DFT results

Within LAK on r²SCAN geometries, InGaZnO4 (R3m) with Al on 11.1% of the Zn sites (1.4×10²¹ cm⁻³) (crystal with Ga and Zn in separate layers, periodic array of neutral dopants, at the undoped r2SCAN lattice, no spin-orbit coupling) (remark: the same calculation in HSE06 missed its lab check) is found to have a computed Δ(E_C − E_V) on doping for the host-like band edges of 0.109 eV.
Within GGA-PBEsol, interstitial fluorine in GaAs (lowest-energy structure on the migration pathway) (remark: the same calculation in r2SCAN missed its lab check) is found to have a ΔV_rel (q = -1, E_F = E_V) of 4.9 Å3 and a defect relaxation volume in charge state -1 at E_F = E_CBM of -12.2 Å3.
Within ωB97X-D3(BJ), gaseous Co(CO)(NO) (name: carbonyl(nitrosyl)cobalt) is found to have a Hirshfeld atomic charge of Co of 0.22 e, a carbonyl ligand Hirshfeld charge q(CO) of -0.01 e and a Hirshfeld charge on the nitrosyl ligand of -0.21 e.
The etch step *Hf + *NH2 + HF(g) + NH3(g) → *Hf-F + NH3(g) + NH3(g) (HF turning NH2 into NH3, with NH3 as the proton's relay) on aminated monoclinic HfO2(001), with 3.8 bridging NH2 and 3.8 bridging OH per nm² (surface area of 1.06 nm² per cell) was studied in RPBE//r²SCAN+rVV10 (remark: not checked against measurements; the surface is metastable, as it has a lower form), where its total adsorption energy of both molecules before reaction, negative if bound equals -0.37 eV, its reaction energy ΔE = E(separated products) − E(separated reactants) equals -0.80 eV, its lowest reaction energy found among the sites, separated reactants to separated products equals -1.26 eV and its ΔE_rxn (separated reactants → adsorbed products, before desorption) equals -1.24 eV.
An In atom (bonded to 5 O; 3.17 Å from the defect) at an O vacancy holding one H (charge -1; as H on metal; the missing O was bonded to 2 Ga and 1 Zn; nearest metals Ga at 1.9 Å, Zn at 2.1 Å, Ga at 2.7 Å, Ga at 3.1 Å and Zn at 3.4 Å) in amorphous InGaZnO4 was studied in r²SCAN (remark: not checked against measurements; a learned potential made the glass; it may ionize in a larger cell; metals trap two of the electrons, and in HSE06 such forms are almost never as stable as charge +1; without the cell's charged background, about 0.2 eV higher per unit of positive charge; with the core hole its sign may differ), where its initial-state In 1s core-level shift (CLS) from the mean In binding energy in the defect-free film equals -0.19 eV and its ΔE_B(In 1s, initial state) with respect to the same site in the defect-free cell equals 0.04 eV.
Within r²SCAN, N migration by the interstitial mechanism in zinc-blende GaP [F-43m] (path: the lowest for long-range travel, charge -1) (remark: not checked against measurements) is found to have a lowest principal value of the elastic dipole difference, saddle point minus orientation-averaged ground state (positive = expansive) of -4.7 eV, a ΔP_2 (ΔP_1 ≤ ΔP_2 ≤ ΔP_3), principal values of the saddle-point elastic dipole minus the orientation-averaged ground-state dipole, positive = expansive of 2.6 eV and a highest principal value of the activation elastic dipole tensor (saddle point minus orientation-averaged ground state, positive for expansion) of 3.1 eV.
the gas-phase DEA reaction GaOF + e⁻ → GaF + O⁻ was studied in r²SCAN-D4//ωB97X-D3(BJ) (remark: not checked against measurements), where its 0 K thermochemical threshold energy equals 1.51 eV.
AlN (wurtzite), B content 16.7% of cation sites ((0001) layer biaxially strained by 0%, one quasi-random Al40B8N48 structure, one polar domain) was studied in r²SCAN (remark: the same calculation in r2SCAN+rVV10 missed its lab check), where its effective d33 of a film clamped by its substrate, along the film normal equals 2.76 pm/V.